Simulation summary

formula	case	method	shortest Pt–Se bond length, q = +1 [angstrom]	off-center displacement of Pt (charge state +1) [angstrom]	shortest Pt–Se bond length, q = 0 [angstrom]	off-center displacement of Pt (charge state 0) [angstrom]	shortest Pt–Se bond length, q = -1 [angstrom]	off-center displacement of Pt (charge state -1) [angstrom]
2H-WSe<sub>2</sub>	substitutional platinum on the tungsten site	DD-RSH-CAM	2.42	0.60	2.43	0.66	2.42	0.67